1. monoclinic Ba$_{2}$Ga$_{3}$Bi$_{2}$ (C2/m): r2SCAN+rVV10 V/N 31.1 A^3/atom
2. monoclinic AgAlCl$_{5}$ (C2/c): r2SCAN+rVV10 m$_{h}$* (5° from c) 3.2 mₑ, m$_{h}$* (∥ b) 16 mₑ, effective hole mass along a direction tilted 5° from the normal to the b–c plane 38 mₑ
3. GdMnB4 (Pbam): r2SCAN meta-GGA compression modulus 191 GPa
4. rhombohedral ZnIn$_{2}$Se$_{4}$ (zinc indium selenide) (R3m): r2SCAN+rVV10 conduction-band effective mass parallel to the ab plane 0.10 mₑ, electron effective mass along c 0.11 mₑ
5. Sc2MgCo5B2 (P4/mbm): r2SCAN meta-GGA V/N 11.6 A^3/atom
6. cubic CsPdF$_{3}$ (Pm$\bar{3}$m): r2SCAN meta-GGA E above hull 0.0 meV per atom, cohesive energy (E$_{coh}$) 3.63 eV/atom, ρ$_{calc}$ 5.90 g/cm³
7. triclinic C$_{14}$H$_{20}$Cl$_{2}$N$_{4}$O$_{4}$ (P$\bar{1}$): r2SCAN+rVV10 formation energy per atom -0.22 eV/atom
8. Gd2Ge2O7 (Fd-3m): r2SCAN meta-GGA site-averaged Gd spin moment (incl. induced contributions) 7 μ_B
9. triclinic (C$_{8}$H$_{14}$N$_{2}$)Br$_{2}$ (P$\bar{1}$): HSE06 hybrid DFT calculated minimum direct energy gap 4.73 eV, calculated fundamental gap including spin–orbit effects 4.63 eV
10. Na4Ag2SbP (Amm2): r2SCAN meta-GGA conduction-band effective mass 0.32 mₑ
11. monoclinic LiSr$_{2}$B$_{5}$O$_{10}$ (P2$_{1}$/m): r2SCAN shifted to the HSE06 gap refractive index n (λ → ∞) 1.63, high-frequency dielectric constant ε$_{∞}$ 2.66, optical constant n at 589 nm 1.64, birefringence Δn at long wavelengths 0.037, birefringence value (Δn) at λ = 589 nm 0.038, Abbe number (ν$_{d}$) 78
12. tetragonal LaAu$_{2}$ZnSi (I$\bar{4}$m2): r2SCAN meta-GGA calculated VBM–CBM gap 0.00 eV
13. monoclinic Sr$_{3}$Rh$_{4}$Ga$_{2}$ (C2/m): r2SCAN meta-GGA absorption cross section per unit volume of a small sphere in water from 400 to 700 nm 17 μm²/μm³, absorption cross section per unit volume of a small sphere in water from 700 to 1350 nm 5.7 μm²/μm³
14. hexagonal LaMgAg (P$\bar{6}$m2): r2SCAN meta-GGA ⟨q$_{Bader}$⟩(La) 1.00 e, ⟨q$_{Bader}$⟩(Mg) 0.84 e, ⟨q$_{Bader}$⟩(Ag) -1.84 e
15. monoclinic MgInF$_{3}$ (C2/m): r2SCAN+rVV10 conduction-band effective mass 0.73 mₑ
16. rhombohedral YAg(SeO$_{4}$)$_{2}$ (R$\bar{3}$): r2SCAN meta-GGA dE_g/dP 27.4 meV/GPa, calculated V(dE_g/dV) -1.02 eV, calculated volume deformation potential of the minimum direct band gap -0.45 eV, bulk modulus under hydrostatic loading 37.3 GPa